Simulation summary

Pt3Sn(111) on HfO2(110) (polar orthorhombic hafnia structure)
functional: r2SCAN+rVV10 with HSE06 band edges
electron barrier: 3.21 eV

Pm-3m SrMg(111) on Pmn21 AgCu2PS4(110)
functional: r2SCAN+rVV10 with HSE06 band edges
remark: this method failed a lab check: a barrier's change between two metals on one substrate
electron barrier: 1.24 eV
hole barrier: 1.25 eV

hexagonal Ti<sub>2</sub>AlN(0001) deposited on orthorhombic YF<sub>3</sub>(010)
functional: r2SCAN+rVV10 with HSE06 band edges
remark: this method failed a lab check: a barrier's change between two metals on one substrate
electron barrier: 2.87 eV
hole barrier: 7.44 eV

hexagonal Zr<sub>5</sub>Si<sub>3</sub>(0001) deposited on trigonal Ge<sub>2</sub>As<sub>2</sub>Te<sub>5</sub>(0001)
functional: r2SCAN+rVV10 with HSE06 band edges
remark: this method failed a lab check: a barrier's change between two metals on one substrate
electron barrier: 0.44 eV
hole barrier: 0.01 eV

InGaAs<sub>2</sub> covered by amorphous Mg<sub>0.9</sub>Ge<sub>0.1</sub>O<sub>1.1</sub>
functional: r2SCAN with hybrid band edges
remark: a learned potential made the glass; this method failed its lab check
electron barrier: 2.107 eV
hole barrier: 3.115 eV

Sr/GaSb(001) interface
functional: r2SCAN with HSE06 band edges
remark: this method failed a lab check: a barrier's change between two contacts on one III–V crystal; this method failed a lab check: a barrier's change between two nitrides or other such compounds on Si or Ge
electron barrier: -0.15 eV
hole barrier: 0.69 eV

PtSb on GaAs(001)
functional: r2SCAN with HSE06 band edges
remark: this method failed its lab check
electron barrier: 0.67 eV
hole barrier: 0.56 eV

HfMo<sub>2</sub>/AlN(10-10) interface
functional: r2SCAN with HSE06 band edges
remark: this method failed its lab check
electron barrier: 2.51 eV
hole barrier: 3.10 eV

ScP/GaN(10-10) interface
functional: r2SCAN with HSE06 band edges
remark: this method failed its lab check
electron barrier: 1.13 eV
hole barrier: 2.03 eV

Co(0001)–YVO<sub>4</sub>(110) (zircon type) interface
functional: r2SCAN+rVV10 with HSE06 band edges
electron barrier: 0.49 eV

ScNi<sub>2</sub>Ga/Ge(001) interface
functional: r2SCAN with HSE06 band edges
remark: this method failed its lab check
electron barrier: 0.31 eV
hole barrier: 0.34 eV

Im-3m W(100) on P21/m Zn3Mo2O9(10-2)
functional: r2SCAN+rVV10 with HSE06 band edges
remark: this method failed a lab check: a barrier's change between two metals on one substrate
electron barrier: 1.05 eV
hole barrier: 3.35 eV

PtGa<sub>2</sub>/ZnO(0001) interface
functional: r2SCAN with HSE06 band edges
remark: this method failed its lab check
electron barrier: 0.00 eV
hole barrier: 2.49 eV

cubic V<sub>3</sub>Sn(110) deposited on cubic AlAs(110)
functional: r2SCAN+rVV10 with HSE06 band edges
remark: this method failed a lab check: a barrier's change between two metals on one substrate
electron barrier: 0.73 eV
hole barrier: 1.25 eV

TiIr3 on GaN(0001)
functional: r2SCAN with HSE06 band edges
remark: this method failed its lab check
electron barrier: 1.08 eV
hole barrier: 2.07 eV

MgEr on α-Ga2O3(11-20)
functional: r2SCAN with HSE06 band edges
remark: this method failed its lab check; 4f levels left out
electron barrier: 0.08 eV
hole barrier: 4.54 eV

I4/mmm In(101) on I4/mmm SnF4(001)
functional: r2SCAN+rVV10 with HSE06 band edges
remark: this method failed a lab check: a barrier's change between two metals on one substrate
electron barrier: 0.04 eV
hole barrier: 5.50 eV

trigonal Ti<sub>3</sub>O(10-10) deposited on rhombohedral ZnPdF<sub>6</sub>(01-12)
functional: r2SCAN+rVV10 with HSE06 band edges
remark: this method failed a lab check: a barrier's change between two metals on one substrate
electron barrier: 0.82 eV
hole barrier: 3.08 eV

cubic Th(100) deposited on orthorhombic LiC(011)
functional: r2SCAN+rVV10 with HSE06 band edges
remark: this method failed a lab check: a barrier's change between two metals on one substrate
electron barrier: 0.84 eV
hole barrier: 3.81 eV

HfRu on AlGaSb2(110)
functional: r2SCAN with HSE06 band edges
remark: this method failed its lab check
electron barrier: 0.14 eV
hole barrier: 0.70 eV

cubic Ni<sub>3</sub>Ge(100) deposited on orthorhombic TiP<sub>2</sub>S<sub>6</sub>(110)
functional: r2SCAN+rVV10 with HSE06 band edges
remark: this method failed a lab check: a barrier's change between two metals on one substrate
electron barrier: 0.97 eV
hole barrier: 1.36 eV

cubic PaN(111) deposited on cubic SiC<sub>2</sub>N<sub>4</sub>(111)
functional: r2SCAN+rVV10 with HSE06 band edges
remark: this method failed a lab check: a barrier's change between two metals on one substrate
electron barrier: 1.94 eV
hole barrier: 3.62 eV

cubic CuAu<sub>3</sub>(100) deposited on hexagonal K<sub>3</sub>Sb(10-11)
functional: r2SCAN+rVV10 with HSE06 band edges
remark: this method failed a lab check: a barrier's change between two metals on one substrate
electron barrier: -0.19 eV
hole barrier: 1.06 eV

tetragonal TaNi<sub>2</sub>(110) deposited on trigonal TiS<sub>2</sub>(0001)
functional: r2SCAN+rVV10 with HSE06 band edges
remark: this method failed a lab check: a barrier's change between two metals on one substrate
electron barrier: 0.23 eV
hole barrier: 0.38 eV

P63/mmc NbSe2(0001) on R-3m RbErS2(0001)
functional: r2SCAN+rVV10 with HSE06 band edges
remark: this method failed a lab check: a barrier's change between two metals on one substrate; 4f levels left out
electron barrier: 2.89 eV
hole barrier: 0.28 eV

Pmmn Cu3Al(001) on P41212 TeO2(101)
functional: r2SCAN+rVV10 with HSE06 band edges
remark: this method failed a lab check: a barrier's change between two metals on one substrate
electron barrier: 1.32 eV
hole barrier: 2.80 eV

hexagonal LiPd(10-11) deposited on triclinic In<sub>4</sub>Sn<sub>3</sub>O<sub>12</sub>(001)
functional: r2SCAN+rVV10 with HSE06 band edges
remark: this method failed a lab check: a barrier's change between two metals on one substrate
electron barrier: -0.07 eV
hole barrier: 2.85 eV

hexagonal Pm(0001) deposited on orthorhombic YF<sub>3</sub>(111)
functional: r2SCAN+rVV10 with HSE06 band edges
remark: this method failed a lab check: a barrier's change between two metals on one substrate; 4f levels left out
electron barrier: 2.39 eV
hole barrier: 7.93 eV

RhSi/c-BN(110) interface
functional: r2SCAN with HSE06 band edges
remark: this method failed its lab check
electron barrier: 2.79 eV
hole barrier: 3.00 eV

V3Ir on Ga2AsP(110)
functional: r2SCAN with HSE06 band edges
remark: this method failed its lab check
electron barrier: 0.96 eV
hole barrier: 0.85 eV

InP covered by amorphous Ca<sub>0.7</sub>Si<sub>0.3</sub>O<sub>1.11</sub>N<sub>0.12</sub>
functional: r2SCAN with hybrid band edges
remark: a learned potential made the glass; this method failed its lab check
electron barrier: 2.645 eV
hole barrier: 1.084 eV

Cu(001)–Ti-terminated PbTiO<sub>3</sub>(100) (tetragonal perovskite type) interface
functional: r2SCAN+rVV10 with HSE06 band edges
electron barrier: 0.55 eV